the reaction H2* + Cl* → HCl* + H* on Si-terminated Mo3Si(110) precovered with 8.9 Cl per nm², 1.35 nm² cell by rev-vdW-DF2 (remark: the layer rearranges into a higher form than its reference, and a lower one may exist; the barrier may be too low, as DFT didn't follow the whole path) => d$_{TS}$(H–H) of the breaking bond 1.76 Å, H-Cl bond length in the transition state (forming bond) 1.32 Å, imaginary frequency of the transition state (magnitude, rigid slab) 296 1/cm, q$_{Bader}$(ads) at the TS -0.57 e, ZPE correction to E$_a$,fwd 0.10 eV
the reaction H2* → 2 H* on Ir(211) precovered with 2.2 acac per nm², 1.82 nm² cell, acac: acetylacetonate by rev-vdW-DF2 (remark: the saddle is mainly another motion than the bond's breaking) => d$_{TS}$(H–H) of the breaking bond 0.78 Å, imaginary frequency of the transition state (magnitude, rigid slab) 368 1/cm, q$_{Bader}$(ads) at the TS 0.01 e, ZPE correction to E$_a$,fwd 0.01 eV